DFT results

r2SCAN gives the (100) face of SrLaMgTaO₆ (space group P2₁) a specific surface energy of 1.4 J m⁻².
r2SCAN gives the (111) face of TiPd₂Zn (space group Fm3̄m) a specific surface energy of 1.8 J m⁻².